First-principles data

formula & symmetry & system & theory & remark & result \\
\hline
orthorhombic Zr$_{2}$TiMo$_{9}$ & Immm, orthorhombic & - & HSE & - & atomic volume 16.3 Å^3/atom \\
triclinic C$_{12}$H$_{8}$N$_{2}$Te$_{4}$ & P-1, triclinic & - & HSE06+D3(BJ) & - & formation enthalpy 0.27 eV/atom \\
tetragonal RuPtNi$_{3}$Al$_{5}$ & P4mm, tetragonal & - & LDA & doubtful: it includes the strain energy of another functional's geometry & formation enthalpy -0.74 eV/atom \\
tetragonal Ba$_{2}$Fe$_{2}$OSe$_{2}$F$_{2}$ & I4/mmm, tetragonal & - & LDA & - & magnetic moment 0.87 μB per atom \\
trigonal La$_{2}$Au$_{6}$Al & P-3m1, trigonal & -1.6% uniaxial strain along [0001] & HSE & - & calculated electronic band gap 0.00 eV \\
monoclinic C$_{6}$F$_{4}$BrNO & P2$_{1}$, monoclinic & - & r²SCAN+D3(BJ) & - & bulk modulus B 9 GPa \\
Ir2CoPdSi2 & P3m1 & -1% biaxial strain in the (0001) plane & PET-OMat-S (machine-learned potential) & - & elastic strain energy 3.076 meV/atom; average of the two in-plane principal stresses (tension taken as positive) -3.642 GPa \\
monoclinic Au$_{3}$Ni$_{4}$In$_{2}$ & C2/m, monoclinic & - & vdW-DF3-opt2 & - & atomic volume 14.9 Å^3/atom \\
Fe3CoPd2Ni6 & P4mm & +1% biaxial strain in the (110) plane & r²SCAN & - & DOS near E$_{F}$ (about ±0.4 eV) 0.619 states/eV per atom; DOS spin polarization near E$_{F}$ -48.11 %; largest local magnetic moment (spin contribution) 3.314 Bohr magnetons; elastic strain energy 2.812 meV/atom; average of the two in-plane principal stresses (tension taken as positive) 3.756 GPa \\
tetragonal VCo$_{6}$Ge & P4/mmm, tetragonal & -1% biaxial strain in the (001) plane & GGA-PBEsol & - & DOS near E$_{F}$ (about ±0.2 eV) 1.209 states/eV per atom; DOS spin polarization near E$_{F}$ -48.74 %; largest local magnetic moment (spin contribution) 1.419 Bohr magnetons; elastic strain energy 1.472 meV/atom; average of the two in-plane principal stresses (tension taken as positive) -2.224 GPa \\
orthorhombic NaAg$_{3}$ZrSe$_{2}$S$_{2}$ & Cmm2, orthorhombic & - & HSE & - & calculated electronic band gap 2.21 eV \\
monoclinic BaTi$_{2}$AlO$_{6}$ & Cm, monoclinic & +1% uniaxial strain along [001] & MACE-MPA-0 (machine-learned potential) & - & atomic volume 11.4 Å^3/atom \\
orthorhombic RuGeO$_{4}$ & Cmmm, orthorhombic & - & BEEF-vdW & without LO-TO splitting & highest-frequency Γ mode without LO–TO splitting 739 cm^-1 \\
tetragonal MnFe$_{2}$Ga & P4/mmm, tetragonal & - & GGA-PBEsol & - & atomic volume 11.6 Å^3/atom \\
rhombohedral IrCo$_{3}$Ag & R3m, rhombohedral & - & BEEF-vdW & - & magnetic moment 1.16 μB per atom \\
CrOsCo4Al2 & R-3m & - & GGA-PBEsol & - & atomic volume 11.7 Å^3/atom \\